[r2SCAN meta-GGA] Sr3Zn2Ga (space group P4/mmm): perceptual lightness L* = 83, color coordinate a* = 1, b* = 0.00, colour coordinate C* (CIELAB) = 1